When a Ga atom (bonded to 4 O; 3.94 Å from the defect) at an O vacancy holding one H (charge +1; as H on metal; the missing O was bonded to 1 In, 1 Ga and 2 Zn; nearest metals Ga at 1.9 Å, In at 2.3 Å, Zn at 2.6 Å, Zn at 3.1 Å and In at 3.6 Å) in InGaZnO4 with an amorphous structure is calculated with r²SCAN (remark: such values missed their lab check; a learned potential made the glass; includes a lasting rearrangement of the glass), the NQCC C_Q for Ga-71 is 17.9 MHz and the electric-field-gradient (EFG) asymmetry η is 0.27.

We ran scalar-relativistic r²SCAN on the isolated neutral Tc–Ta diatomic system (lowest electronic state located, positive if the negative end points away from Ta) and found that its μ(R = 1.4 Å) is -0.34 D, its μ(R = 1.5 Å) is -0.79 D, its μ(R = 1.6 Å) is -1.23 D, its μ(R = 1.8 Å) is -1.06 D and its μ(R = 2 Å) is -0.39 D.